First-principles data

When orthorhombic TmPdGa [#62] is calculated with r²SCAN, the bulk modulus is 110 GPa. We ran r²SCAN on tetragonal MgTi2Ir2 [#127] and found that its bulk modulus is 175 GPa. When orthorhombic Y2ZrRh2 [#71] is calculated with r²SCAN, the bulk modulus is 101 GPa. When tetragonal CaMg2Pd3 [#123] is calculated with r²SCAN, the bulk modulus is 84 GPa.